DFT results

| Compound | Case | Functional | Remark | Surface segregation energy from a substitutional site in bulk Rh, solute at its most stable site on either fracture surface (negative if bound) [eV] |
|---|---|---|---|---|
| Mg at the Σ9 (221)[1-10] symmetric tilt grain boundary in fcc Rh | one solute atom per 0.87 nm² | r²SCAN | not checked against measurements; the host has moments that may be an artifact | -0.98 |